Compound  Symmetry  System  Functional  Remark  Result
the gas-phase ion-pair formation e⁻ + WOBr2 → WBr2⁺ + O⁻ + e⁻  -  -  PBE0-D3(BJ)//ωB97X-D3(BJ)  not checked against measurements; a ground state's spin is unsure  thermochemical threshold energy at 0 K 13.98 eV
CuAuSn  I4/mmm  -  RPBE + Boltzmann transport  the same calculation in r2SCAN missed its lab check  phonon-limited resistivity at 373 K (along a) 15.6 μΩ cm; phonon-limited resistivity at 373 K (along c) 21.9 μΩ cm; phonon-limited resistivity at 373 K (averaged over directions) 17.2 μΩ cm
bare W(110) versus amorphous Si3N4 with 4.3 NH2 and 4.3 NH per nm²  -  initial uptake of tetrakis(dimethylamido)hafnium after the inhibitor iodoethane (100 Pa; a full layer wherever it stays), precursor at 10 Pa  transition-state theory on optB88-vdW//r2SCAN+rVV10 (no better than guessing on published processes)  r2SCAN+rVV10 missed its lab check on sticking probabilities; first steps on ideal surfaces, not a film's selectivity; one patch of a glass that a learned potential made; the limits are for a further step that takes 1 s or no time; the slab has a lower form; this approach missed its lab check on selectivity; uptake on W(110) may be too high  lower limit of log10 of the uptake rate on W(110) over that on Si3N4 (150 °C) -12.0; upper limit of log10 of the uptake rate on W(110) over that on Si3N4 (150 °C) -10.7
a-InGaZnO4 (cooling rate 3 K/ps)  -  O atom (bonded to 2 In and 1 Ga; 3.93 Å from the defect) at interstitial H (charge +1; as a hydroxyl; nearest metals Ga at 2.4 Å, In at 2.6 Å, Zn at 2.7 Å, Zn at 2.7 Å and Ga at 2.9 Å)  HSE06 on r2SCAN geometries  such values missed their lab check; a learned potential made the glass  quadrupole coupling C_Q of ¹⁷O 5.56 MHz